Calculated properties

| Formula | System | Theory | Remark | Defect-induced initial-state Si 2p core-level shift for one atom 5.2 Å from the defect center [eV] | Defect-induced initial-state O 1s core-level shift for one atom 5.4 Å from the defect center [eV] |
|---|---|---|---|---|---|
| SiO2 on (001) silicon (model 2) | regular Si-Si bond with added 2 H (charge 0; 1.3 Å into the Si from the interface; nearest its centre are Si at 0.7 Å, Si at 1.7 Å and O at 1.9 Å) in a stack | PBEsol on HSE06 geometries | atoms' shifts narrowly missed their lab check; one small model of the interface; atoms move off their sites; the named bond stays whole, and another breaks | -0.08 | -0.02 |